Simulation summary

Within r2SCAN on r2SCAN+rVV10 geometries, a C atom (in C12H15HfO; bonded to H, 2 C and Hf; one of 8 alike) of the adsorbed product of the step O-Hf(MeCp)2(OMe)* + H2O → O-Hf(MeCp)2(OH)* + MeOH (earlier: Hf(MeCp)2Me(OMe) binds at O-H and loses Me as CH4) on α-cristobalite SiO₂(101) surface with 4.9 single silanol groups per nm² (adsorbed at a surface density of 0.61 × 10¹⁴ per cm²) (remark: the product may have lower forms) is found to have a ground-state Bader charge of C of -0.21 e, a Bader charge of C with the core hole (hole charge included) of -1.29 e, an adsorbate Bader electron gain in the core-hole state (overstates charge transfer) of 0.10 and a range (max − min) of C 1s shifts over like atoms in the initial-state approximation of 0.43 eV.
A C atom (bonded to 3 H and Al; one of 3 alike) of intact adsorbed AlMe3 on TiN(111), with a full layer of O in the places of the next N, and H on one O in three (coverage 1.08 per nm²) was studied in r2SCAN on r2SCAN+rVV10 geometries (remark: an idealized termination), where its ground-state Bader charge of C equals -0.71 e.
Within r2SCAN on r2SCAN+rVV10 geometries, a C atom (in C4H10Al; bonded to 2 H, C and Al; one of 2 alike) of reacted AlEt3 (split into C4H10Al (on Si) and C2H5 (on Si)) on pristine p(2×2)-reconstructed Si(100) with buckled dimers (adsorbed at a surface density of 0.85 × 10¹⁴ per cm²) (remark: other products may be lower) is found to have a ground-state Bader charge of C of -0.63 e, a Bader charge of C with the core hole (hole charge included) of -1.32 e, an adsorbate Bader electron gain in the core-hole state (overstates charge transfer) of 0.26 and a range (max − min) of C 1s shifts over like atoms in the initial-state approximation of 0.08 eV.
Within r2SCAN on r2SCAN+rVV10 geometries, a C atom (bonded to H and 2 O, and to O of the surface) of intact adsorbed HCOOH on hydroxylated monoclinic ZrO₂(1̄11) surface (4.5 bridging OH/nm²) (adsorbed at a surface density of 0.75 × 10¹⁴ per cm²) (remark: at best metastable, as a reacted form is lower; a bond of the surface opens) is found to have a ground-state Bader charge of C of 1.62 e, a Bader charge of C with the core hole (hole charge included) of 0.44 e and an adsorbate Bader electron gain in the core-hole state (overstates charge transfer) of 0.67.
Within r2SCAN on r2SCAN+rVV10 geometries, a C atom (bonded to 2 H, C and S) of intact adsorbed BuSH on bare Mo(110) (coverage 0.89 per nm²) (remark: at best metastable, as a reacted form is lower) is found to have a ground-state Bader charge of C of -0.10 e, a Bader charge of C with the core hole (hole charge included) of -1.08 e and an adsorbate Bader electron gain in the core-hole state (overstates charge transfer) of 0.70.
A C atom (bonded to H, 2 C and Ru, and to Ru of the surface) of intact adsorbed Ru(EtCp)2 on Ru(0001), with a quarter layer of O in hcp hollows (2×2) (coverage 0.99 per nm²) was studied in r2SCAN on r2SCAN+rVV10 geometries, where its ground-state Bader charge of C equals -0.28 e, its Bader charge of C with the core hole (hole charge included) equals -1.19 e and its adsorbate Bader electron gain in the core-hole state (overstates charge transfer) equals 0.51.
A C atom (in C3NiO3; bonded to O and Ni, and to Ni of the surface; one of 2 alike) of reacted Ni(CO)4 (split into C3NiO3 (on Al and Ni) and CO (on Ni)) on clean NiAl(110) (adsorbed at a surface density of 1.08 × 10¹⁴ per cm²) was studied in r2SCAN on r2SCAN+rVV10 geometries (remark: other products may be lower), where its ground-state Bader charge of C equals 0.79 e, its Bader charge of C with the core hole (hole charge included) equals 0.06 e and its adsorbate Bader electron gain in the core-hole state (overstates charge transfer) equals 1.07.
Within r2SCAN on r2SCAN+rVV10 geometries, a C atom (bonded to O and Mo; one of 3 alike) of intact adsorbed Mo(CO)6 on clean W(110) (adsorbed at a surface density of 0.88 × 10¹⁴ per cm²) (remark: at best metastable, as a reacted form is lower) is found to have a ground-state Bader charge of C of 0.94 e, a Bader charge of C with the core hole (hole charge included) of 0.30 e and an adsorbate Bader electron gain in the core-hole state (overstates charge transfer) of 0.97.